Computed values

(111) surface of iridium with 25% of its fcc hollows occupied by oxygen in a 2×2 superstructure, Br atom (in Br3Ti; bonded to Ti) of reacted TiBr4 (split into Br3Ti (on Ir and O) and Br (on Ir)), surface coverage 0.98 nm⁻²
functional: r2SCAN ΔSCF on r2SCAN+rVV10 geometries
remark: not checked against measurements; other products may be lower
ΔBE(Br 3d5/2) vs. Br bonded to Ti in TiBr4(g) (adsorbate-free surface work function Φ added): -2.41 eV
Br 3d5/2 BE shift, initial-state part (adsorbate-free surface WF added, reference: Br bonded to Ti in gas-phase TiBr4): -0.68 eV
Br 3d5/2 BE shift due to final-state effects, referenced to Br bound to Ti in TiBr4 vapor (WF of the adsorbate-free surface added to the BE): -1.73 eV